DFT results

According to PBEsol, intermetallic TaRhAu2 (P4/mmm) has an E_f of -0.01 eV per atom.
According to HSE06+D3(BJ), the titanium zirconium sulfide TiZr2S6 (C2/m) has an E_f of -1.75 eV per atom.
At the HSE06 level, the cobalt nickel silicide CoNiSi2 (Pmc21) shows an E_f of -0.44 eV per atom.
According to N12, the cobalt nickel phosphide CoNiP (P4/nmm) has an E_f of -0.78 eV per atom.